Simulation summary

1. Heusler NbRu₂Al: WC DOS near EF (about ±0.2 eV) 0.079 states/eV per atom
2. HfTiWC₂ (No. 160): r2SCAN+SOC DOS near EF (about ±0.2 eV) 0.229 states/eV per atom
3. In (I4/mmm), +3% shear strain between [001] and [100]: r2SCAN DOS near EF (about ±0.2 eV) 0.425 states/eV per atom, mean Fermi velocity ⟨vF⟩ 15.62 10⁵ m/s, strain energy per atom 0.462 meV/atom, shear stress τ 0.220 GPa
4. Nb3Sb (Pm-3n), -3.6% uniaxial strain along [001]: PBE (remark: doubtful) DOS near EF (about ±0.2 eV) 0.474 states/eV per atom
5. alpha-tin (No. 227), (001)-plane biaxial strain: -1%: r2SCAN DOS near EF (about ±0.2 eV) 0.029 states/eV per atom, strain energy per atom 1.551 meV/atom, average in-plane stress (σxx + σyy)/2 (tensile > 0) -0.707 GPa
6. NbIr (No. 51), in the WIr lattice: PBEsol+SOC DOS near EF (about ±0.2 eV) 0.877 states/eV per atom
7. ScAg2Al (Fm-3m): r2SCAN DOS near EF (about ±0.2 eV) 0.373 states/eV per atom, mean Fermi velocity ⟨vF⟩ 6.369 10⁵ m/s
8. Pb (lead) (No. 225), under 1 GPa pressure: r2SCAN+rVV10 DOS near EF (about ±0.2 eV) 0.466 states/eV per atom, mean Fermi velocity ⟨vF⟩ 15.16 10⁵ m/s
9. CaZn₅ (No. 191): PBEsol DOS near EF (about ±0.2 eV) 0.347 states/eV per atom, shear modulus (VRH average) 46.85 GPa, E_VRH 115.8 GPa, elastic constant C11 120.5 GPa, elastic constant C12 42.49 GPa, elastic constant C13 40.67 GPa
10. AlB2-type zirconium diboride (No. 191), ε_[11-20] = +0.8%, uniaxial: PBEsol DOS near EF (about ±0.2 eV) 0.099 states/eV per atom, polarization-averaged intraband plasma energy 4.361 eV, direction-averaged ρλ 23.53 10⁻¹⁶ Ω m², strain energy per atom 1.104 meV/atom, uniaxial stress (+ tensile, − compressive) 4.335 GPa
11. Ge3Sn (P-4m2): PBEsol DOS near EF (about ±0.2 eV) 0.055 states/eV per atom, shear modulus (VRH average) 36.10 GPa, E_VRH 89.90 GPa, elastic constant C11 110.7 GPa, elastic constant C12 24.04 GPa, elastic constant C13 41.28 GPa
12. HfMoCO (No. 156): WC DOS near EF (about ±0.2 eV) 0.374 states/eV per atom, mean Fermi velocity ⟨vF⟩ 2.397 10⁵ m/s
13. AgAl (No. 141): WC DOS near EF (about ±0.2 eV) 0.353 states/eV per atom, mean Fermi velocity ⟨vF⟩ 10.07 10⁵ m/s
14. TiTaNb₂ (No. 99): r2SCAN DOS near EF (about ±0.2 eV) 1.517 states/eV per atom, mean Fermi velocity ⟨vF⟩ 4.126 10⁵ m/s
15. fluorite-type scandium dihydride: LDA DOS near EF (about ±0.2 eV) 0.232 states/eV per atom, mean Fermi velocity ⟨vF⟩ 5.652 10⁵ m/s, elastic constant C44 85.76 GPa
16. Cu (copper): PBEsol DOS near EF (about ±0.2 eV) 0.298 states/eV per atom, mean Fermi velocity ⟨vF⟩ 10.87 10⁵ m/s